DFT results

According to LC-ωPBE, ordered Al₀.₄Sc₀.₆N (C2/m) has a calculated direct gap E_g,dir of 7.551 eV.
According to BEEF-vdW, YMn₂Sn₂ (I4/mmm) (using the YMn₂Ge₂ cell parameters) has a D(E) averaged from about 0.2 eV below to about 0.2 eV above E_F of 0.562 states/eV per atom, a spin polarization around the Fermi energy of -27.77 % and a largest on-site spin moment of 2.104 Bohr magnetons.
According to DFT-HSE06, Co₂RhAl₃ (Cmmm) has a calculated E_gap of 0.00 eV.
According to DFT-r2SCAN, Hf₅Co₃ (P4/mmm) has an atomic volume of 17.4 A^3/atom.
At the DFT-r2SCAN level, Na₂Al₂S₃Se (C2) (remark: doubtful) shows a hole conductivity effective mass (directional harmonic mean) of 1.738 m_e.
According to GFN1-xTB (tight binding), PdCu₇ (Fm3̄m) has a softest optical mode frequency at q = 0 (negative if unstable) of 70.79 cm^-1.
At the DFT-r2SCAN level, LaNiBi (P6₃/mmc) shows a calculated E_gap of 0.00 eV.
At the SCAN+rVV10 level, Mg4Zn3O7 (I4/mmm) (remark: doubtful: it includes the strain energy of another functional's geometry) shows an enthalpy of formation of -2.46 eV atom⁻¹.